harmonic transition-state theory on r2SCAN+rVV10//rev-vdW-DF2 gives the elementary step SiH<sub>3</sub>Cl* → SiH<sub>3</sub>* + Cl* on the Si-terminated (210) surface of TiSi (cell with b < c < a) (remark: the same calculation in rev-vdW-DF2 missed its lab check on barriers) a log10 of the forward rate coefficient in s⁻¹ at 200 °C of 12.2, a log10 of the forward rate coefficient in s⁻¹ at 300 °C of 12.3, a log10 of the forward rate coefficient in s⁻¹ at 400 °C of 12.4, a log10 of the reverse reaction rate per site in s⁻¹ at unit coverages and 300 °C of 9.6 and a log10 of the reactive sticking coefficient at 300 °C of 0.0. harmonic transition-state theory on optB88-vdW//rev-vdW-DF2 gives cyclo[CH<sub>2</sub>CH<sub>2</sub>CH<sub>2</sub>CH<sub>2</sub>CH]* → cyclo[CH<sub>2</sub>CH<sub>2</sub>CH<sub>2</sub>CHCH]* + H* on Mo(321) (remark: the same calculation in rev-vdW-DF2 missed its lab check on barriers) a log10 of the forward rate coefficient in s⁻¹ at 200 °C of 12.0, a log10 of the forward rate coefficient in s⁻¹ at 300 °C of 12.2, a log10 of the forward rate coefficient in s⁻¹ at 400 °C of 12.4 and a log10 of the reverse reaction rate per site in s⁻¹ at unit coverages and 300 °C of 7.5. harmonic transition-state theory on RPBE//rev-vdW-DF2 gives the reaction Mo(NH3)* → Mo(NH2)* + H* on Mo/N-terminated β-Mo2N(001) (remark: the barrier may be too low, as DFT didn't follow the whole path) a log10 of the forward rate coefficient in s⁻¹ at 200 °C of 5.3, a log10 of the forward rate coefficient in s⁻¹ at 300 °C of 6.5, a log10 of the forward rate coefficient in s⁻¹ at 400 °C of 7.3 and a log10 of the reverse reaction rate per site in s⁻¹ at unit coverages and 300 °C of 4.7. harmonic transition-state theory on rev-vdW-DF2 gives the elementary step CH<sub>2</sub>NCH* → CH<sub>2</sub>NC* + H* on the N-terminated (10-11) surface of ε-phase TaN (remark: this method missed its lab check on barriers; the barrier may be too low, as DFT didn't follow the whole path) a log10 of the forward rate coefficient in s⁻¹ at 200 °C of 1.4, a log10 of the forward rate coefficient in s⁻¹ at 300 °C of 3.5, a log10 of the forward rate coefficient in s⁻¹ at 400 °C of 5.0 and a log10 of the reverse reaction rate per site in s⁻¹ at unit coverages and 300 °C of 4.4. harmonic transition-state theory on r2SCAN+rVV10//rev-vdW-DF2 predicts that the reaction MoOI4* → MoOI3* + I* on Si-terminated tetragonal MoSi2(112) (remark: the same calculation in rev-vdW-DF2 missed its lab check on barriers; the surface itself rearranges) has a log10 of the forward rate coefficient in s⁻¹ at 200 °C of 10.5, a log10 of the forward rate coefficient in s⁻¹ at 300 °C of 10.8 and a log10 of the forward rate coefficient in s⁻¹ at 400 °C of 11.0. harmonic transition-state theory on optB88-vdW//rev-vdW-DF2 predicts that the reaction HBr* → Br* + H* on Si-terminated C54-TiSi2(111) precovered with 8.8 Br per nm² (1.36 nm² cell) (remark: the same calculation in rev-vdW-DF2 missed its lab check on clean surfaces' barriers; the surface itself rearranges; an adsorbed state may be short-lived; the layer has a lower arrangement that the search missed; the layer rearranges into a higher form than its reference, and a lower one may exist; the search may have missed a lower arrangement of the layer; may include a further rebuilding of the surface; the layer is metastable) has a log10 of the forward rate coefficient in s⁻¹ at 200 °C of 3.0, a log10 of the forward rate coefficient in s⁻¹ at 300 °C of 4.6 and a log10 of the forward rate coefficient in s⁻¹ at 400 °C of 5.8. harmonic transition-state theory on RPBE//rev-vdW-DF2 predicts that the surface step Ta(CH<sub>3</sub>)<sub>3</sub>Cl<sub>2</sub>* + Al(CH<sub>3</sub>)<sub>3</sub>* → Al(CH<sub>3</sub>)<sub>3</sub>Cl* + Ta(CH<sub>3</sub>)<sub>3</sub>Cl* on the aluminum-terminated (110) face of Al<sub>3</sub>Ta (remark: an adsorbed state has a lower form, perhaps behind a barrier; DFT didn't follow the whole path) has a 200 °C forward rate constant per site at unit coverages, log10(k/s⁻¹) of 2.6, a 300 °C forward rate constant per site at unit coverages, log10(k/s⁻¹) of 4.1 and a 400 °C forward rate constant per site at unit coverages, log10(k/s⁻¹) of 5.2. harmonic transition-state theory on rev-vdW-DF2 predicts that the reaction Si(CH3)2(N(C(CH3)(NCH3))(CH3))* → Me-amd* + Si(CH3)2* on Cu(111) (Me-amd: N,N'-dimethylacetamidinate) (remark: this method missed its lab check on barriers) has a log10 of the forward rate coefficient in s⁻¹ at 200 °C of 6.6, a log10 of the forward rate coefficient in s⁻¹ at 300 °C of 7.7, a log10 of the forward rate coefficient in s⁻¹ at 400 °C of 8.5 and a log10 of the reverse reaction rate per site in s⁻¹ at unit coverages and 300 °C of 10.5. harmonic transition-state theory on optB88-vdW//rev-vdW-DF2 predicts that the conversion of adsorbed CH<sub>3</sub>C(O)CHC(CH<sub>2</sub>)O and adsorbed oxygen into adsorbed CH<sub>2</sub>C(O)CHC(CH<sub>2</sub>)O and adsorbed OH on Rh(111) (remark: the same calculation in rev-vdW-DF2 missed its lab check on barriers; the barrier may be too low, as DFT didn't follow the whole path) has a 200 °C forward rate constant per site at unit coverages, log10(k/s⁻¹) of 3.4, a 300 °C forward rate constant per site at unit coverages, log10(k/s⁻¹) of 4.9, a 400 °C forward rate constant per site at unit coverages, log10(k/s⁻¹) of 5.9 and a log10 of the reverse reaction rate per site in s⁻¹ at unit coverages and 300 °C of 5.2. harmonic transition-state theory on r2SCAN+rVV10//rev-vdW-DF2 predicts that the conversion of PtCl* + H* to Pt* + HCl* on the Si termination of PtSi(011) (cell axes b < a < c) (remark: the same calculation in rev-vdW-DF2 missed its lab check on barriers; only an estimate, as no saddle converged) has a 200 °C forward rate constant per site at unit coverages, log10(k/s⁻¹) of -7.8, a 300 °C forward rate constant per site at unit coverages, log10(k/s⁻¹) of -4.0, a 400 °C forward rate constant per site at unit coverages, log10(k/s⁻¹) of -1.4 and a log10 of the reverse reaction rate per site in s⁻¹ at unit coverages and 300 °C of 11.4. harmonic transition-state theory on rev-vdW-DF2 predicts that splitting of chemisorbed SiClCH3 into adsorbed SiCH3 and a chlorine adatom on Si-terminated NbSi2(10-12) (remark: this method missed its lab check on barriers; only an estimate, as no saddle converged) has a log10 of the forward rate coefficient in s⁻¹ at 200 °C of 10.7, a log10 of the forward rate coefficient in s⁻¹ at 300 °C of 11.0, a log10 of the forward rate coefficient in s⁻¹ at 400 °C of 11.3 and a log10 of the reverse reaction rate per site in s⁻¹ at unit coverages and 300 °C of 3.4. harmonic transition-state theory on RPBE//rev-vdW-DF2 predicts that surface decomposition of SiH<sub>2</sub>Cl<sub>2</sub>* to SiHCl<sub>2</sub>* + H* on the Si termination of Mo<sub>5</sub>Si<sub>3</sub>(110) (remark: the barrier may be too low, as DFT didn't follow the whole path; it probably has a faster way to split) has a log10 of the forward rate coefficient in s⁻¹ at 200 °C of 12.5, a log10 of the forward rate coefficient in s⁻¹ at 300 °C of 12.4, a log10 of the forward rate coefficient in s⁻¹ at 400 °C of 12.4, a log10 of the reverse reaction rate per site in s⁻¹ at unit coverages and 300 °C of 6.0 and a log10 of the reactive sticking coefficient at 300 °C of -0.5.